First-principles data

crystal	case	method	remark	result
HBr on amorphous Si3N4 (4.3 NH2 and 4.3 NH per nm²)	coverage 0.86 per nm², reacted: split into Br (unbound) and H (on N), 1 Br-H bond opened	HSE06-D3//r2SCAN+rVV10	not checked against measurements; one small patch, and a learned potential made the glass; the surface is metastable, as it has a lower form; other products may be lower	reactive adsorption energy relative to the gas-phase molecule (negative = exothermic) -1.67 eV
a (001) superlattice of rutile TiO2 and SnO2	3 and 3 cation planes in turn, stress-free, space group Amm2, the ideal rutile cell's axes a ≤ b	LDA	not checked against measurements; undoped rutile TiO2 comes out much too soft	average a-axis polar displacement of titanium atoms 0.053 Å; avg. Ti polar shift ∥ b 0.053 Å; mean polar displacement Δ_Ti along c 0.000 Å
reaction MoO2(CH3C(O)CC(CH3)O)(acac)* → MoO2(acac)* + CH3C(O)CC(CH3)O* on Mo(110)	acac: acetylacetonate	harmonic transition-state theory on RPBE//rev-vdW-DF2	close to its periodic image, so may depend on the cell's size; the barrier may be too low, as DFT didn't follow the whole path; the barrier may be far too high, as the path may not begin at the reactant's lowest pose	log10 of the forward rate constant in s⁻¹ at 200 °C 10.9; log10 of the forward rate constant in s⁻¹ at 300 °C 11.4; log10 of the forward rate constant in s⁻¹ at 400 °C 11.7
hydrogenated amorphous silicon carbide (SiC:H) with 42% H (modelled as Si40C44H60)	reaction Si-H + H2O → Si-OH + H2 of one molecule with one Si-H bond, lowest found in a search over such bonds	PBE0-D3(BJ) on r2SCAN+rVV10 geometries	the same calculation in r2SCAN+rVV10 missed its lab check on reaction energies; the glass is a bond-switching model	energy of reaction (referenced to the free gas and pristine glass, with the byproduct desorbed to the gas phase, negative when favorable) -0.90 eV
second transition state in the aqueous cleavage of the Si-N bond of Si(NHSiH3)(OH)2-NHSiH3 (a cluster model of silicon nitride) by water	3 further explicit waters, in pure water, associative path; at this point: H transfer	ωB97M-V/SMD//B3LYP-D4	-	Si–N(leaving group) Wiberg bond index 0.61; IAO net charge q(Si) of the central atom 1.78 e; IAO charge on the leaving N -1.11 e
bare TiN(100)	TiCl4 adsorbed on a full inhibitor layer of acetylacetone (enol) (bound by Hacac → C5H7O2* + ½ H2; 3.4 per nm²), less one molecule per cell,, 1.78 nm² cell	optB88-vdW//r2SCAN+rVV10	not checked against measurements; it binds more strongly between the inhibitors; the adsorbed precursor is ionized, so this holds only at about one per cell	ΔE_ads for the molecularly adsorbed state (negative = stable) -0.96 eV
TMS-functionalized α-cristobalite SiO2(101) with 2.4 O-TMS and 2.4 OH per nm²	surface C atom (bonded to 3 H, and to C of the adsorbate; 1.4 Å below the adsorbate-free surface's top heavy atom) beside reacted HCOOH (turned into C2H5O2 (with CH3 from the slab, on Si)), coverage 0.61 per nm²	PBEsol ΔSCF on r2SCAN+rVV10 geometries	its lab check passed, but had no case like this; one of several forms of this termination; other products may be lower	C 1s XPS peak position on a binding-energy scale zeroed at the adsorbate-free surface's vacuum level and calibrated with one measured line 289.40 eV
Si	germanium-silicon pair (Ge_Si–Si_i), charge -1, spin 1/2, about Cs symmetry, nucleus: Si with 3 Si at 2.29 to 2.47 Å and 1 Ge at 2.50 Å, part of the defect, 2.5 Å from the atom with the most spin	HSE06	probably depends on the cell's size; sensitive to the k-mesh	Voronoi spin population of the atom 0.122 electrons; PAW-sphere s spin population of the atom 0.002 electrons; p-projected spin magnetization within the atom's PAW sphere 0.046 electrons; d-orbital spin population in the atom's PAW sphere 0.001 electrons
one Mg atom filling a single Al vacancy 4.9 Å beneath the Al/Sc-terminated (111) facet of Al3Sc	-	r2SCAN+rVV10 on rescaled rev-vdW-DF2 geometries	the same calculation in rev-vdW-DF2 missed its lab check on pure metals	Mg_Al defect formation energy with chemical potentials from solid Mg and solid Al 0.62 eV
(2×2)-O_fcc/Ir(111) at θ_O = 0.25	Ru atom (in C5H5Ru; bonded to 5 C, and to O and 3 Ir of the surface) of the adsorbed product of the step RuCp2 → Ru(C5H5)* + C5H5*, coverage 0.98 per nm²	r2SCAN ΔSCF on r2SCAN+rVV10 geometries	its lab check passed, but had no case like this; its calibration, in a metal, may not carry over; the product may have lower forms; less sure for a transition metal in a compound	Ru 3d5/2 core-level binding energy relative to EF (calibrated against one experimental peak) 279.96 eV
the aqueous conversion of [BiCl5(H2O)]²⁻ (octahedral, singlet) to [BiCl5]²⁻ (square pyramidal, singlet)	balanced by liquid water	ωB97M-V/SMD//B3LYP-D4 with no outer waters	not checked against measurements	standard ΔG at 25 °C -4.2 kJ/mol
the gas-phase dissociative ionization e⁻ + V(O)H2 → VH2⁺ (rearranged) + O + 2 e⁻	-	PBE0-D3(BJ)//ωB97X-D3(BJ)	not checked against measurements	0 K thermochemical limit for the reaction 12.77 eV
unpassivated monoclinic ZrO2(-111) surface	reaction HfCl4 → HfCl3* + Cl* (dissociative adsorption), 1.33 nm² cell	transition-state theory on HSE06-D3(BJ)//r2SCAN+rVV10	r2SCAN+rVV10 missed its lab check on barriers; a lower path may exist	log k (base 10, s⁻¹) referenced to the adsorbed state, T = 100 °C 1.6; log k (base 10, s⁻¹) referenced to the adsorbed state, T = 200 °C 3.9; log k (base 10, s⁻¹) referenced to the adsorbed state, T = 300 °C 5.4; log k (base 10, s⁻¹) referenced to the adsorbed state, T = 400 °C 6.4
gas-phase ion-pair formation e⁻ + SiH(OMe)3 → Si(OMe)3⁺ + H⁻ + e⁻	-	r2SCAN-D4//ωB97X-D3(BJ)	not checked against measurements	0 K thermochemical limit for the reaction 9.43 eV
the Lu adatom on Lu-terminated C15 Al2Lu(100)	ideal cut, lowest-energy termination	PBEsol + transition-state theory with r2SCAN vibrations	the same calculation in r2SCAN missed its lab check on pure metals' adatoms; its lowest form is Lu on Al's site plus Al adatom; this ideal face wouldn't be stable in equilibrium	log10 D_slow (defect diffusivity in cm²/s along the slower of two orthogonal surface axes, 300 °C) -14.0; base-10 logarithm of the surface mass diffusivity δD in cm³/s for the stoichiometric crystal at 100 °C, along the slower of two orthogonal in-plane directions -35.1; base-10 logarithm of the surface mass diffusivity δD in cm³/s for the stoichiometric crystal at 300 °C, along the slower of two orthogonal in-plane directions -26.3; base-10 logarithm of the surface mass diffusivity δD in cm³/s for the stoichiometric crystal at 400 °C, along the slower of two orthogonal in-plane directions -23.8
dissociative electron capture by gaseous RuOBr3 to give RuOBr2 + Br⁻	-	B2GP-PLYP-D3(BJ)//ωB97X-D3(BJ)	not checked against measurements; a ground state's spin is unsure	0 K thermochemical limit for the reaction -1.22 eV